Ni₈Nb [I4/mmm] / DFT (r2SCAN) (remark: doubtful) / stiffness matrix element C44: 131.3 GPa / Poisson's ratio (Hill): 0.317 / longitudinal wave speed cL in a polycrystal: 6.098 km/s / S-wave velocity of the polycrystalline material: 3.154 km/s / Debye temperature from elastic constants: 470.4 K
Ti₃Sr₂BaO₉ [P3̄m1], Nb-for-Ti substitution (site 1 of 2), on 1 of 6 sublattice sites / DFT (r2SCAN) / substitutional energy: 1.2 eV
AlNi₅ [Pmmn], (010) facet, t_film = 11.1 Å / HSEsol (remark: doubtful: it includes the strain energy of another functional's geometry) / specific surface energy: 2.0 J/m^2
Fe₃Ti₃AsP₂ [P6̄2m] / DFT-PBEsol / E_f: -1.0 eV/atom